Computed values

At the rev-vdW-DF2 level, Ta on one Si site 5.4 Å below the Si-terminated C49-TiSi2(021) surface (setting with a < c < b) (remark: the real surface would probably be partly covered by its own adatoms) shows a height h of Ta above the top atoms of the bare surface of -5.68 Å, an off-centre displacement of the tantalum atom of 0.65 Å, a r(Ta–nearest Si) of 2.65 Å, a r(Ta–nearest Ti) of 2.67 Å, a Bader charge on Ta of 0.33 e and a maximum host-atom displacement of 0.31 Å.